We ran r2SCAN on the (111) surface of Nb2NiSi2 (P4/mbm) (no spin) and found that its surface energy per unit area is 2.14 J/m².
We ran r2SCAN+rVV10 on tetragonal GaCu₃Te₄ (103) (#121) and found that its surface energy per unit area is 0.59 J/m².